A C atom (bonded to O and S) of intact adsorbed COS on clean Ru(0001) surface (surface coverage 0.99 nm⁻²) was studied in r2SCAN ΔSCF on r2SCAN+rVV10 geometries (remark: its lab check passed, but had no case like this; at best metastable, as a reacted form is lower), where its C 1s core-level binding energy relative to EF (calibrated against one experimental peak) equals 286.86 eV.

A complex of F on the O site and N on the O site (F_O–N_O) in hafnon (HfSiO4) (charge -1, spin 1/2, about Cs symmetry, nucleus: Hf with 1 N at 2.08 Å, 6 O at 2.11 to 2.32 Å and 1 F at 2.29 Å, 3.37 Å from the atom with the most spin) was studied in DD-PBE0 on HSE06 geometries (remark: this charge is never the stable one), where its Voronoi atomic spin population ρ equals 0.019 electrons.